tetragonal BaCdSb2 (I4/mmm) was studied in SevenNet-l3i5 (machine-learned potential), where its volume per atom equals 33.1 Å^3/atom.
trigonal GeSi5C5Sn (P3m1) ((0001) biaxial strain, ε = +0.5%) was studied in GFN1-xTB (tight binding), where its volume per atom equals 13.1 Å^3/atom.